First-principles data

Formula  Symmetry  System  Functional  Remark  Result
GeSi<sub>3</sub>O<sub>8</sub>  C2/m, no. 12  +0.5% (100) biaxial strain  DFT-PBEsol  -  harmonic mean of the directional hole effective masses 1.237 m₀; E<sub>strain</sub> 0.593 meV/atom; mean biaxial stress (tension positive) 2.659 GPa
BeCd<sub>3</sub>Se<sub>2</sub>Te<sub>2</sub>  P3m1, no. 156  -  AM05  -  harmonic mean of the directional hole effective masses 0.229 m₀
YIn<sub>2</sub>N<sub>3</sub> (yttrium indium nitride)  P-3m1, no. 164  -  r2SCAN+rVV10  doubtful  harmonic mean of the directional hole effective masses 0.662 m₀
GeSiO<sub>4</sub>  P-42<sub>1</sub>m, no. 113  +1% (001) biaxial strain  DFT-PBEsol  -  harmonic mean of the directional hole effective masses 1.302 m₀; E<sub>strain</sub> 1.993 meV/atom; mean biaxial stress (tension positive) 4.095 GPa
TaVO<sub>5</sub> (tantalum vanadium oxide)  P2<sub>1</sub>/m, no. 11  sheared by +6.75% between the [100] and [010] axes  SCAN  doubtful  harmonic mean of the directional hole effective masses 2.511 m₀
Cu<sub>2</sub>InAlO<sub>4</sub> (copper indium aluminum oxide)  P-3m1, no. 164  -  PW91  doubtful  harmonic mean of the directional hole effective masses 3.462 m₀
GeBi3SbTe7  P3m1  -  rVV10  -  harmonic mean of the directional hole effective masses 0.087 m₀; VRH shear modulus G 21.97 GPa; polycrystalline Young's modulus (Hill) 54.78 GPa; elastic stiffness c11 71.95 GPa; elastic stiffness c12 18.15 GPa
HfSnO4  P-4m2  -  revPBE  -  harmonic mean of the directional hole effective masses 1.865 m₀
ScZnInO4  R3m  -  AM05  -  harmonic mean of the directional hole effective masses 1.922 m₀
Ga2LuAlO6  R3  -1% uniaxial strain along [0001]  DFT-r2SCAN  -  harmonic mean of the directional hole effective masses 2.136 m₀
SnGe<sub>2</sub>N<sub>4</sub>  Imma, no. 74  +1% (001) biaxial strain  DFT-PBEsol  -  harmonic mean of the directional hole effective masses 0.706 m₀; E<sub>strain</sub> 2.360 meV/atom; mean biaxial stress (tension positive) 3.378 GPa
CaMgAsBr  Pmm2  -  DFT-r2SCAN  -  harmonic mean of the directional hole effective masses 1.797 m₀
Ca<sub>2</sub>ZrTiO<sub>6</sub> (calcium zirconium titanium oxide)  P4/mmm, no. 123  -  DFT-PBE  -  harmonic mean of the directional hole effective masses 1.527 m₀
Ba2ZrTiO6  Amm2  +3% biaxial strain in the (001) plane  rev-vdW-DF2  doubtful  harmonic mean of the directional hole effective masses 1.298 m₀
RbKNb<sub>2</sub>O<sub>6</sub> (rubidium potassium niobium oxide)  P4/mmm, no. 123  -1.6% strain applied along the [001] axis  DFT-PBE  doubtful  harmonic mean of the directional hole effective masses 1.509 m₀
Sr<sub>2</sub>ZrSnO<sub>6</sub> (strontium zirconium tin oxide)  Pmm2, no. 25  keeping the Ca<sub>2</sub>ZrSnO<sub>6</sub> lattice  DFT-PBEsol  doubtful  harmonic mean of the directional hole effective masses 1.732 m₀
H<sub>2</sub>S  P4<sub>2</sub>nm, no. 102  -  rev-vdW-DF2  doubtful  harmonic mean of the directional hole effective masses 1.230 m₀
SnGeSi<sub>4</sub>  Imm2, no. 44  -  DFT-PBEsol  doubtful: the gap is so narrow that the bands may be inverted  harmonic mean of the directional hole effective masses 0.153 m₀
AlN (aluminum nitride)  -  -0.8% strain applied along the [0001] axis  DFT-PBE  -  harmonic mean of the directional hole effective masses 0.676 m₀; E<sub>strain</sub> 0.761 meV/atom; uniaxial stress (tension positive) -2.458 GPa
SiO<sub>2</sub>  P1, no. 1  +1% (001) biaxial strain  DFT (LDA)  -  harmonic mean of the directional hole effective masses 4.583 m₀
YScAlN<sub>3</sub> (yttrium scandium aluminum nitride)  Imm2, no. 44  -  DFT-PBEsol  -  harmonic mean of the directional hole effective masses 0.376 m₀
TaNbO5  P2/m  -1.5% biaxial strain in the (010) plane  DFT-PBEsol  -  harmonic mean of the directional hole effective masses 1.731 m₀; E<sub>strain</sub> 9.418 meV/atom; mean biaxial stress (tension positive) -8.235 GPa
thortveitite-type In<sub>2</sub>Ge<sub>2</sub>O<sub>7</sub>  C2/m, no. 12  -  DFT-PBEsol  -  harmonic mean of the directional hole effective masses 1.202 m₀
Cd2SSe  Pm  -0.5% uniaxial strain along [100]  DFT-PBE  -  harmonic mean of the directional hole effective masses 0.271 m₀
GeSnS<sub>2</sub>Se<sub>2</sub>  -  sheet, +2.4% uniaxial strain along the shortest lattice vector, other dimensions fixed  DFT-PBEsol  -  harmonic mean of the directional hole effective masses 0.458 m₀; E<sub>strain</sub> 4.474 meV/atom; uniaxial stress (tension positive) 1.631 N/m
Li<sub>2</sub>BaSrBr<sub>6</sub> (lithium barium strontium bromide)  P4/mmm, no. 123  -  DFT-PBEsol  -  harmonic mean of the directional hole effective masses 0.723 m₀
Sc<sub>4</sub>Ga<sub>3</sub>N<sub>7</sub> (scandium gallium nitride)  C2/m, no. 12  -  DFT-PBEsol  -  harmonic mean of the directional hole effective masses 0.520 m₀
PbCdSe<sub>2</sub> (lead cadmium selenide)  Pmn2<sub>1</sub>, no. 31  -  DFT-PBEsol  -  harmonic mean of the directional hole effective masses 0.495 m₀
half-Heusler LiZnAs  F-43m, no. 216  -  r2SCAN+D3(BJ)  -  harmonic mean of the directional hole effective masses 0.172 m₀; VRH shear modulus G 48.90 GPa; polycrystalline Young's modulus (Hill) 116.7 GPa; elastic stiffness c11 119.0 GPa; elastic stiffness c12 35.65 GPa
InGa<sub>2</sub>AlAs<sub>4</sub> (indium gallium aluminum arsenide)  P-4m2, no. 115  -3.6% strain applied along the [100] axis  DFT-PBEsol  doubtful: the gap is so narrow that the bands may be inverted  harmonic mean of the directional hole effective masses 0.060 m₀
MoSeS  P-6m2, no. 187  +0.75% (0001) biaxial strain  PBE+D3(BJ)  -  harmonic mean of the directional hole effective masses 0.815 m₀; E<sub>strain</sub> 1.442 meV/atom; mean biaxial stress (tension positive) 1.827 GPa
Ba<sub>2</sub>CaSn<sub>3</sub>O<sub>9</sub> (barium calcium tin oxide)  Cmmm, no. 65  -  DFT-r2SCAN  doubtful  harmonic mean of the directional hole effective masses 1.053 m₀